| Compound | Symmetry | Functional | Result |
|---|---|---|---|
| Cr<sub>2</sub>PAs | #187 | r2SCAN+rVV10 | DOS within ~0.2 eV of E<sub>F</sub> 0.531 states/eV per atom; mean Fermi speed 4.497 10⁵ m/s; electron spin polarization in an energy window around E<sub>F</sub> 41.52 %; largest local magnetic moment (spin contribution) 2.866 μ_B |
| Hg<sub>2</sub>BiBr | #156 | PBE | DOS within ~0.2 eV of E<sub>F</sub> 0.399 states/eV per atom; mean Fermi speed 6.108 10⁵ m/s |
| HfZrSi<sub>2</sub> | #11 | PBE | DOS within ~0.2 eV of E<sub>F</sub> 0.242 states/eV per atom |
| Ti<sub>2</sub>CTe<sub>2</sub> | #139 | r2SCAN+rVV10 | DOS within ~0.2 eV of E<sub>F</sub> 0.727 states/eV per atom |